* rutile-type TiO₂, (111) film strained 25% of the way to the lattice of RhO2, space group Imma, the ideal rutile cell's axes a ≤ b, single domain at 0 K and fixed strain: DFT (PBEsol) (remark: the same calculation in r2SCAN+rVV10 missed its lab check; its symmetry isn't settled; undoped rutile TiO2 comes out much too soft) out-of-plane differential permittivity averaged over fields from −1 to +1 MV/cm 337, induced out-of-plane polarisation at a field of 1 MV/cm 29.73 μC cm⁻², stored energy density U (E = 1 MV/cm, out of plane) 10.93 J/cm³
* anatase TiO₂:Zn (2 Zn replacing Ti, 2 O vacancies, 8-formula-unit cell), most stable of the configurations tested, unstressed P21 structure, axes as in ideal anatase with a ≤ b, single-domain constant-strain values at 0 K: DFT-LDA (remark: the same calculation in r2SCAN+rVV10 missed its lab check; the anatase cell is probably only metastable; the anatase cell is partly reconstructed) effective dielectric constant along the b axis over a ±1 MV/cm field range 33.4, P(1 MV/cm) − P(0) along b 2.87 μC cm⁻², dielectric energy density at an applied field of 1 MV/cm in the b direction 1.44 J/cm³
* oxygen-deficient La-doped rutile TiO₂ (2 Ti-site La and 1 O vacancy in 8 f.u.), minimum-energy arrangement among those tried, (110) film, biaxial in-plane strain = 0%, P1, ideal rutile coordinate system with a ≤ b, monodomain, strain clamped, T = 0 K: r2SCAN+rVV10 with PBEsol's Born charges and ε∞ (remark: this method missed its lab check; the rutile cell is partly reconstructed; for one orientation of the dopants; undoped rutile TiO2 comes out much too soft) out-of-plane differential permittivity averaged over fields from −1 to +1 MV/cm 13.9, induced out-of-plane polarisation at a field of 1 MV/cm 1.14 μC cm⁻², stored energy density U (E = 1 MV/cm, out of plane) 0.57 J/cm³
* perovskite-type CaTiO₃, (111) film at 0% biaxial strain, space group Pnma, pseudocubic axes a ≤ b ≤ c, single domain at 0 K and fixed strain: r2SCAN+rVV10 with PBEsol's Born charges and ε∞ (remark: this method missed its lab check; functionals disagree on whether it's polar; its symmetry isn't settled; r2SCAN+rVV10 overestimates undoped CaTiO3's permittivity) out-of-plane differential permittivity averaged over fields from −1 to +1 MV/cm 220, induced out-of-plane polarisation at a field of 1 MV/cm 19.38 μC cm⁻², stored energy density U (E = 1 MV/cm, out of plane) 6.75 J/cm³
* perovskite-type SrSnO₃, single-domain (111) film, -2% epitaxial strain, P21/c phase, pseudocubic setting a ≤ b ≤ c, T = 0 K, fixed strain: r2SCAN+rVV10 with PBEsol's Born charges and ε∞ (remark: not checked against measurements) out-of-plane differential permittivity averaged over fields from −1 to +1 MV/cm 15.9, induced out-of-plane polarisation at a field of 1 MV/cm 1.32 μC cm⁻², stored energy density U (E = 1 MV/cm, out of plane) 0.66 J/cm³
* perovskite SrTiO₃ supercell of 8 formula units with 2 Ti replaced by Sc and 1 O removed, lowest-energy config. found, stress = 0, SG P1, pseudocubic a ≤ b ≤ c, single domain, 0 K, const. strain: DFT (PBEsol) (remark: the same calculation in r2SCAN+rVV10 missed its lab check; seems to include a switch that may be irreversible; the cell is polar, so this may be a frozen ferroelectric's response; omits the quantum motion that keeps real SrTiO3 non-polar) effective dielectric constant along the b axis over a ±1 MV/cm field range 160, electric-field-induced polarisation at 1 MV/cm along the stiffer of +b and −b 7.34 μC cm⁻², stored energy density at 1 MV/cm along the b axis for the stiffer field polarity 3.12 J/cm³, b-axis polarization induced by a 1 MV/cm field of the softer polarity 20.76 μC cm⁻², stored energy density ∫E dP from 0 to 1 MV/cm along b, on the softer side of the P–E curve 3.10 J/cm³
* TiO₂ (anatase, 8 f.u.) with 1 of the Ti sites occupied by Be and 1 of the O sites vacant, most stable of the configurations tested, unstressed P1 structure, axes as in ideal anatase with a ≤ b, single-domain constant-strain values at 0 K: DFT (PBEsol) (remark: the same calculation in r2SCAN+rVV10 missed its lab check) effective dielectric constant along the b axis over a ±1 MV/cm field range 31.8, electric-field-induced polarisation at 1 MV/cm along the stiffer of +b and −b 2.71 μC cm⁻², stored energy density at 1 MV/cm along the b axis for the stiffer field polarity 1.34 J/cm³, b-axis polarization induced by a 1 MV/cm field of the softer polarity 2.74 μC cm⁻², stored energy density ∫E dP from 0 to 1 MV/cm along b, on the softer side of the P–E curve 1.36 J/cm³
* perovskite-type CaHfO₃, pseudomorphic (001) layer, in-plane strain εxx = εyy = +1%, P21/m, pseudocubic axes b ≥ a, one domain, constant-strain conditions at 0 K: DFT-LDA (remark: not checked against measurements) out-of-plane differential permittivity averaged over fields from −1 to +1 MV/cm 22.9, induced out-of-plane polarisation at a field of 1 MV/cm 1.94 μC cm⁻², stored energy density U (E = 1 MV/cm, out of plane) 0.97 J/cm³
* rutile TiO2 with 2 Er for Ti and 1 O vacancy in 16 formula units, lowest arrangement found, stress-free, space group P1, the ideal rutile cell's axes a ≤ b, single domain at 0 K and fixed strain: DFT-LDA (remark: the same calculation in r2SCAN+rVV10 missed its lab check; the rutile cell can't hold a distortion that may lower it; seems to include a switch that may be irreversible; the cell is polar, so this may be a frozen ferroelectric's response; undoped rutile TiO2 comes out much too soft) large-signal εr (E ∥ c, ±1 MV/cm) 189, field-induced polarisation along c at 1 MV/cm, stiffer sense 11.13 μC cm⁻², stored energy density at 1 MV/cm along c (stiffer field polarity) 5.04 J/cm³, induced polarization P_ind at E = 1 MV/cm (along c, softer polarity) 22.09 μC cm⁻², c-axis energy storage density (ESD) at 1 MV/cm for the softer polarity 9.20 J/cm³
* anatase TiO2 with 4 Ta for Ti and 1 Ti vacancy in 16 formula units, lowest arrangement found, stress-free, space group C2, the ideal anatase cell's axes a ≤ b, single domain at 0 K and fixed strain: DFT-LDA (remark: the same calculation in r2SCAN+rVV10 missed its lab check; functionals disagree on whether it's polar; the cell is polar, so this may be a frozen ferroelectric's response) effective dielectric constant along the b axis over a ±1 MV/cm field range 66.3, electric-field-induced polarisation at 1 MV/cm along the stiffer of +b and −b 5.78 μC cm⁻², stored energy density at 1 MV/cm along the b axis for the stiffer field polarity 2.77 J/cm³, b-axis polarization induced by a 1 MV/cm field of the softer polarity 5.78 μC cm⁻², stored energy density ∫E dP from 0 to 1 MV/cm along b, on the softer side of the P–E curve 2.78 J/cm³
* perovskite CaTiO3 with 1 Al for Ti and 1 Nb for Ti in 8 formula units, lowest arrangement found, stress-free, space group P-1, pseudocubic axes a ≤ b ≤ c, single domain at 0 K and fixed strain: DFT-LDA (remark: the same calculation in r2SCAN+rVV10 missed its lab check; r2SCAN+rVV10 overestimates undoped CaTiO3's permittivity) large-signal εr (E ∥ c, ±1 MV/cm) 103, induced polarization along c at 1 MV/cm 9.01 μC cm⁻², energy-storage density W at E = 1 MV/cm (E ∥ c) 4.06 J/cm³
* rocksalt MgO/BeO (111) superlattice, 2 and 1 cation planes in turn, stress-free, space group P1, pseudocubic axes a ≤ b ≤ c, single domain at 0 K and fixed strain: DFT (PBEsol) (remark: not checked against measurements; the rock-salt cell is probably only metastable; the rock-salt cell is far from its ideal form; functionals give different space groups; r2SCAN+rVV10 misses the rise in permittivity seen in real (Be,Mg)O films) εr (E ⊥ layers, between ±1 MV/cm) 9.83, ΔP⊥ at an out-of-plane field of 1 MV/cm 0.78 μC cm⁻², stored energy density U at 1 MV/cm along the stacking direction 0.39 J/cm³